1. Ca₃BSbO₃ [#194], S_{O}, on 1 of 18 sublattice sites: HSE06 theoretical widest gap near the Fermi level 2.825 eV, theoretical gap between filled and empty levels 2.825 eV
2. MoMgF₆ [#163]: HISS (remark: doubtful) theoretical widest gap near the Fermi level 3.428 eV
3. SnCa₂S₄ [#40], V_{Sn}⁰, 28-atom simulation cell: r²SCAN+rVV10 theoretical widest gap near the Fermi level 1.498 eV, theoretical gap between filled and empty levels 1.498 eV; vs observed: undoped SnCa2S4 (orthorhombic): band gap = 2.32 eV
4. Ba2MgAs2 [Cmc21]: HSE06 theoretical widest gap near the Fermi level 1.506 eV, theoretical gap between filled and empty levels 1.506 eV
5. ordered Ge₀.₄Si₀.₆ [#80], Liᵢ⁰, 40-atom simulation cell: HSE06 theoretical widest gap near the Fermi level 1.006 eV, theoretical gap between filled and empty levels 0.000 eV
6. Li₂RbSbBr₆ [#148]: r²SCAN theoretical widest gap near the Fermi level 3.264 eV, theoretical gap between filled and empty levels 3.264 eV
7. Pt₃TeSe₅, Bi_{Te} in a sheet, on 1 of 4 sublattice sites: r²SCAN theoretical widest gap near the Fermi level 1.195 eV, theoretical gap between filled and empty levels 0.000 eV
8. Li2InGaS4 [I-4], Ge substituting for Ga, 1 in 4: HSE06 theoretical widest gap near the Fermi level 2.480 eV, theoretical gap between filled and empty levels 0.000 eV
9. Mg₈PSe₇ [#8], two widely spaced dopants: PBEsol+D3(BJ) theoretical widest gap near the Fermi level 1.746 eV, theoretical gap between filled and empty levels 0.275 eV
10. Al₂Ga₅As₆Sb [#160], Sn_{Al} (next to 4 As), on 1 of 6 sublattice sites: HSE06 (remark: doubtful) theoretical widest gap near the Fermi level 0.354 eV
11. Cu₃As₂O₈ [#2], Bi_{As}, on 1 of 4 sublattice sites: r²SCAN+rVV10 (remark: not the ground state) theoretical widest gap near the Fermi level 1.333 eV, theoretical gap between filled and empty levels 0.594 eV
12. AlIn₆As₆Sb [#160], P_{As} (site 6 of 6), dopant: P, 5.56%: r²SCAN0 theoretical widest gap near the Fermi level 0.931 eV, theoretical gap between filled and empty levels 0.931 eV